First-principles data

AlKSe2 in I-42d, at p = 4 GPa by GW (G0W0 from r2SCAN) -> calculated direct band gap 4.527 eV
GaNaCl3Br in Cm, ordered, space group Cm, 44% unlike pairs by DD-RSH-CAM -> calculated band-gap energy 7.28 eV